Simulation summary

crystal  space group  case  functional  remark  result
solid Nb(C11H19N2)3Cl2 (C11H19N2 has SMILES CC(C)(C)c1cc(C(C)(C)C)[n-]n1)  -  molecular crystal, space group P21/c, 4 formula units per primitive cell  rev-vdW-DF2  this method missed its lab check on differences between like compounds; this functional's sublimation energies depend on the pseudopotentials  energy of sublimation in the static-lattice approximation 175.0 kJ mol⁻¹; sublimation enthalpy at 298 K from the static energy with a −2RT correction 170.1 kJ mol⁻¹; negative of the intermolecular lattice energy 186.3 kJ mol⁻¹; single-molecule energy change on optimisation in vacuo from the solid-state geometry -11.3 kJ mol⁻¹
scission of the Si-N bond of Si(OH)F2-NHSiH3 (a Si3N4 model cluster) by H2PO4⁻ in aqueous solution  -  3 further explicit waters, etchant at 1 mol/L, associative path  PBE0-D3(BJ)/SMD//B3LYP-D4  this method missed its lab check; the change with temperature is unreliable; ωB97M-V's Si-N barriers are far below those from measured etch rates  decadic logarithm of the Eyring–Polanyi rate per bond in s⁻¹ at 80 °C with etchant at 1 mol dm⁻³ 8.7; decadic logarithm of the Eyring–Polanyi rate per bond in s⁻¹ at 160 °C with etchant at 1 mol dm⁻³ 7.5
IrO2  P42/mnm  B trapped at a vacancy of O, B next to 3 O, host Ir displaced off the lattice sites, including the vacancy's formation, B taken from α-rhombohedral B, removed O referred to the pure element  RPBE on rescaled r²SCAN geometries  not checked against measurements  solution energy without ZPE correction 1.97 eV
a-InZnO (In:Zn = 2:1)  -  O atom (bonded to 2 In and 2 Zn; 2.75 Å from the defect) at an O vacancy holding one H (charge -1; as H on metal; the missing O was bonded to 2 In and 2 Zn; nearest metals Zn at 2.1 Å, Zn at 2.2 Å, In at 2.5 Å, In at 2.5 Å and In at 3.2 Å)  LAK on r²SCAN geometries  such values missed their lab check; a learned potential made the glass; the structure isn't a minimum in HSE06; it may ionize in a larger cell; metals trap two of the electrons, and in HSE06 such forms are almost never as stable as charge +1; includes a lasting rearrangement of the glass  ¹⁷O quadrupole coupling C_Q (eQV_zz/h) 2.24 MHz